Computed values

We ran r²SCAN+U on cobalt palladium zirconium oxide (CoPd₂ZrO₆) in Imma, No. 74 and found that its formation energy is -1.57 eV per atom.
We ran r²SCAN+rVV10 on Hf₁₆O₃₁(O₂) in P1, No. 1 (NSP calculation) and found that its formation energy is -3.74 eV per atom.
When NbCuAu3As3 in C2/m is calculated with r²SCAN+rVV10, the formation energy is -0.17 eV per atom.
When CuFeSc2O5 in P-6m2 is calculated with r2SCAN, the formation energy is -2.67 eV per atom.
When ordered Mg₀.₂₅Hg₀.₇₅O in C2, No. 5 is calculated with r²SCAN+rVV10, the formation energy is -1.02 eV per atom.
When Li₈Mn₃Si₄O₁₅ in Cm, No. 8 is calculated with HSE06, the formation energy is -2.47 eV per atom.
We ran r²SCAN+U on V₄SiO₉ in Pc, No. 7 and found that its formation energy is -2.52 eV per atom.
We ran r2SCAN on PaNi in P21/m and found that its formation energy is -0.34 eV per atom.
When ZrSn2 in Cmcm is calculated with r2SCAN, the formation energy is -0.42 eV per atom.
When cobalt vanadium oxide (Co₂VO₅) in Cc, No. 9 is calculated with r²SCAN+U, the formation energy is -1.67 eV per atom.
When sodium scandium telluride (NaScTe₂) in P6₃/mmc, No. 194 is calculated with r²SCAN+rVV10, the formation energy is -1.38 eV per atom.
We ran r²SCAN+rVV10 on magnesium indium gallium selenide (MgInGaSe₄) in I-4, No. 82 and found that its formation energy is -0.91 eV per atom.
We ran r2SCAN on VGaSi2 in P4/nmm and found that its formation energy is -0.15 eV per atom.
When Mn3GeC in Cmcm is calculated with r2SCAN, the formation energy is -0.15 eV per atom.
We ran r²SCAN+rVV10 on zinc tin tungsten selenide (ZnSnWSe₅) in C2, No. 5 and found that its formation energy is -0.54 eV per atom.
We ran r2SCAN on LiLa4ScTiO10 in P21 and found that its formation energy is -3.56 eV per atom.
We ran r²SCAN+rVV10 on RhC₂O₅ in P2₁/c, No. 14 and found that its formation energy is -1.15 eV per atom.
We ran r²SCAN+U on barium gallium fluoride (Ba₂GaF₇) in C2/c, No. 15 (NSP calculation) and found that its formation energy is -3.71 eV per atom.
We ran r²SCAN+rVV10 on magnesium gold indium sulfide (MgAuInS₂) in C2/m, No. 12 and found that its formation energy is -0.93 eV per atom.
We ran r²SCAN+rVV10 on zinc iron gold selenide (ZnFeAuSe₃) in Cm, No. 8 and found that its formation energy is -0.35 eV per atom.
When samarium ruthenium aluminum boride (SmRu₂Al₂B) in P4/mmm, No. 123 is calculated with r2SCAN, the formation energy is -0.70 eV per atom.
We ran r²SCAN+rVV10 on RuVO5 in P4/nmm and found that its formation energy is -1.53 eV per atom.
When Ti₂As₂O₇ in C2/c, No. 15 (NSP calculation) is calculated with r²SCAN+U+rVV10, the formation energy is -2.33 eV per atom.
When calcium thulium osmium telluride (CaTm₄OsTe₄) in I4/m, No. 87 is calculated with r²SCAN+rVV10, the formation energy is -1.20 eV per atom.